Calculated properties

Q: What does PBE give for Al4As3Sb (space group Pmm2) (-1.6% biaxial strain in the (100) plane)?
A: The strain-induced change in total energy is 5.436 meV/atom and the average of the two in-plane principal stresses (tension taken as positive) is -2.163 GPa.

Task: estimate the HSE06@PBE result for GaAl$_{2}$BN$_{4}$ (space group P3m1) (at 6 GPa).
Answer: calculated energy gap 5.05 eV

Task: estimate the r2SCAN+rVV10 result for ThCoPb (space group P-62m).
Answer: mean atomic volume 21.6 Å^3/atom

Task: estimate the EAM (force field) result for AgMo$_{7}$ (space group Im$\bar{3}$m).
Answer: bulk modulus 216 GPa

Task: estimate the LDA result for FeCoB (space group Ima2) ((001)-plane biaxial strain: +1.5%, cell clamped out of plane) (remark: doubtful).
Answer: near-Fermi-level density of states (DOS, window half-width ≈ 0.2 eV) 0.777 states/eV per atom

Task: estimate the PBE result for WCrO$_{6}$ (space group P4/mmm) (in the unit cell of WMoO$_{6}$).
Answer: mean NN distance 1.898 angstrom and avg. NN distance at the Cr site (6 neighbors) 1.899 angstrom

Q: What does PBEsol give for Pb$_{2}$InNbO$_{6}$ (space group Amm2) (remark: doubtful)?
A: The m$_{e}$* is 0.89 m_e.

Task: estimate the PBEsol result for ordered GeS$_{0.125}$Te$_{0.875}$ (space group Pmmm).
Answer: mean atomic volume 24.9 Å^3/atom